Simulation summary

- Au3InSc4 (R-3m), (11-20) slab, t_film = 7.2 Å: r2SCAN+SOC E_vac − EF 3.85 eV
- V, (0001) film, about 11 Å thick: BEEF-vdW E_vac − EF 4.04 eV